* IrSnTe4 (P2/m), P2/m order with 67% unlike pairs: DFT (PBEsol) N(E) within ~0.4 eV of EF 0.357 states/eV per atom, energy difference ΔE with respect to the C2/m ordered configuration -21.47 meV atom⁻¹
* Sc2Al3SiGe (No. 2), P-1-type order, 100% pairs of dissimilar atoms: r2SCAN+D3(BJ) N(E) within ~0.4 eV of EF 0.284 states/eV per atom, energy difference ΔE with respect to the Cm ordered configuration 0.698 meV atom⁻¹
* Hf3Pt4Ge4 (Immm): r2SCAN meta-GGA N(E) within ~0.4 eV of EF 0.280 states/eV per atom
* LiCa5Cd5Sn (No. 44): HISS N(E) within ~0.4 eV of EF 0.415 states/eV per atom
* Fe2Pt3Pd7 (C2/m): mTASK N(E) within ~0.4 eV of EF 0.716 states/eV per atom, DOS spin polarization near EF -29.10 %, highest spin moment of any atom 3.715 μB
* MnAl2Ge (No. 63), AFM, alternating (001) planes: PBEsol+SOC (remark: doubtful: the average over energy may be far from the value at the Fermi level itself, and can even change the other way) N(E) within ~0.4 eV of EF 0.417 states/eV per atom
* Rh2Pt4In7Sn (No. 6), uniaxial strain ε = -0.8% along [100]: DFT (PBEsol) N(E) within ~0.4 eV of EF 0.487 states/eV per atom, E_strained − E_unstrained 0.143 meV atom⁻¹, uniaxial stress (tension positive) -0.183 GPa
* ZrSnSe2Te2 (No. 164): r2SCAN+rVV10 N(E) within ~0.4 eV of EF 0.209 states/eV per atom
* LaIrSi (No. 198), under an applied pressure of 1 GPa: revTPSS N(E) within ~0.4 eV of EF 0.399 states/eV per atom
* Mg3Cu2Zn2P4 (No. 164): r2SCAN meta-GGA N(E) within ~0.4 eV of EF 0.049 states/eV per atom
* Fe2Pt3Al (No. 65), spin-unpolarized: DFT (PBEsol) N(E) within ~0.4 eV of EF 1.610 states/eV per atom
* Nb6W5Ni (Immm): DFT (PBEsol) N(E) within ~0.4 eV of EF 0.735 states/eV per atom, Voigt–Reuss–Hill shear modulus 93.84 GPa, E_Hill 249.0 GPa, Poisson's ratio (Hill) 0.327, aggregate compressional wave velocity VP 5.264 km/s, transverse wave speed cT in a polycrystalline solid 2.672 km/s
* C18H12AgS12 (No. 2): optB86b-vdW N(E) within ~0.4 eV of EF 0.136 states/eV per atom
* W2MoSiC4 (No. 156), P3m1-type order, 20% pairs of dissimilar atoms: LAK N(E) within ~0.4 eV of EF 0.470 states/eV per atom
* Pt2NiZn (Pmmm), no spin: LDA (VWN) N(E) within ~0.4 eV of EF 1.321 states/eV per atom
* MnCr2GeS6 (No. 146), R3-type order, 25% pairs of dissimilar atoms: r2SCAN meta-GGA N(E) within ~0.4 eV of EF 0.306 states/eV per atom, DOS spin polarization near EF 36.63 %, highest spin moment of any atom 4.199 μB, relative energy vs. the R3 ordering with 100% heteroatomic pairs 6.456 meV atom⁻¹